DFT results

Within r2SCAN+D3(BJ), Se substituting for S in β-GaS (P63/mmc) (1 in 16) (remark: doubtful) is found to have a c-axis lattice parameter of 15.60 Å.
Measurements on Fe2As (P4/nmm) find a = 3.627, c = 5.973 Å (Cu2Sb type). Within DFT-PBEsol, Fe2As (P4/nmm) is found to have a c-axis lattice parameter of 5.780 Å.
Within rev-vdW-DF2, ordered SnS0.6Se1.4 (P3m1) (remark: doubtful) is found to have a c-axis lattice parameter of 30.13 Å.
Within DFT-PBEsol, the point defect Sr(Ba) in BaPd2PAs (P4mm) (x_Sr = 25%) (remark: doubtful) is found to have a c-axis lattice parameter of 5.591 Å and a relative variation of the volume per atom of -2.409 %.
Within DFT-PBE, Fe2CoNi (P4/mmm) (remark: doubtful) is found to have a c-axis lattice parameter of 5.453 Å.
ordered Si0.5Ge0.5O2 (P-4m2) was studied in rev-vdW-DF2 (remark: doubtful), where its c-axis lattice parameter equals 7.802 Å.
Within DFT-PBEsol, Ge substituting for Ga (site 1 of 2) in Ga3AlAs4 (P-4m2) (under +1% of biaxial strain in the (001) plane, 1 in 12) (remark: doubtful) is found to have a c-axis lattice parameter of 11.19 Å.
The point defect Ba(Cs) (15-fold site) in Cs4PdPtC4 (P-3m1) (x_Ba = 25%) was studied in DFT-PBE (remark: doubtful), where its c-axis lattice parameter equals 10.58 Å.
The point defect P(Se) in Janus SnSSe (P3m1) (25% P doping, +0.75% biaxial strain in the (0001) plane) was studied in PBE+D3(BJ), where its c-axis lattice parameter equals 5.459 Å, its avg. dopant–NN distance (3 neighbors) equals 2.597 Å and its relative variation of the volume per atom equals -6.975 %.
Within r2SCAN+D3(BJ), the point defect La(Y) in yttrium monobromide (P-3m1) (x_La = 12.5%) is found to have a c-axis lattice parameter of 10.03 Å.
InAl4GaAs6 (P3m1) was studied in DFT-PBEsol (remark: doubtful), where its c-axis lattice parameter equals 20.02 Å.
The point defect Sn(Fe) in manganous ferrite (I4_1/amd) (1/8 substitution) was studied in DFT-PBE (remark: doubtful), where its c-axis lattice parameter equals 8.493 Å, its avg. dopant–NN distance (6 neighbors) equals 2.096 Å and its relative variation of the volume per atom equals 2.864 %.
As measured, PbTiO3 (P4mm) has a = 3.902, c = 4.143 Å (tetragonal perovskite). Within DFT-PBEsol, tetragonal PbTiO3 (P4mm) (remark: doubtful) is found to have a c-axis lattice parameter of 4.264 Å.
The point defect Ta(W) in ordered W0.5Mo0.5O3 (P4mm) (1/4 substitution) was studied in DFT-r2SCAN (remark: doubtful), where its c-axis lattice parameter equals 4.009 Å.
Within DFT (LDA), the point defect Pb(Au) in AuCuO (Cmme) (1/8 substitution) is found to have a c-axis lattice parameter of 4.295 Å and an avg. dopant–NN distance (2 neighbors) of 2.391 Å.
Ag substituting for Cd (next to 2 S and 2 Se) in Cd5S3Se2 (I-4m2) (20% Ag) was studied in DFT-r2SCAN (remark: doubtful: two programs disagree under PBEsol), where its c-axis lattice parameter equals 29.75 Å.